Crystal	Symmetry	Functional	Average LO phonon energy [meV]
scheelite-type silver(I) periodate	-	r2SCAN	28
marcasite-type ruthenium ditelluride	-	r2SCAN	29
CuDyOSe	P4/nmm	r2SCAN	34
lithium metatantalate	P-1	r2SCAN	85
PtN₂S₂	C2/m	r²SCAN+rVV10 and r²SCAN	37
InCdBr₃	Pnma	r²SCAN+rVV10 and r²SCAN	15
TaNiGa	F-43m	r2SCAN	37
CuYCaTe₂Se	Cmcm	r²SCAN+rVV10 and r²SCAN	24
α-SnS	Pnma	r²SCAN+rVV10 and r²SCAN	33
HfGeTe₄	Cmc2₁	r²SCAN+rVV10 and r²SCAN	16
CaSr₂Sb₂	P-3m1	r²SCAN+rVV10 and r²SCAN	20
PrKTe₄	P4/nbm	r²SCAN+rVV10 and r²SCAN	18